With r²SCAN, we obtain for Cu4TaO4 [R-3m] a net magnetic moment of 0.00 μB per atom.
With r2SCAN+rVV10, we obtain for zinc blende CdSe [F-43m] a net magnetic moment of 0.00 μB per atom.
With r²SCAN, we obtain for NiSbAs [Cc] a net magnetic moment of 0.00 μB per atom.
Calculations on YNiTiS5 [P3] with r2SCAN+rVV10 yield a net magnetic moment of 0.04 μB per atom.